AlGa3NP3 (space group Amm2, no. 38) by PBEsol => elastic Debye temperature 474.6 K
Be4IrAl (space group F-43m) by HSE06 => computed smallest direct gap 1.459 eV
Y3Ru2In (space group P4/mmm), +1% biaxial strain in the (110) plane by SevenNet-l3i5 (machine-learned potential) => energy relative to the unstrained cell 0.935 meV/atom, mean in-plane stress, positive in tension 0.656 GPa
O2S2Sb4SeTe (space group Cm, no. 8), uniaxially strained by +2% along [010] by DD-RSH-CAM => computed smallest direct gap 1.423 eV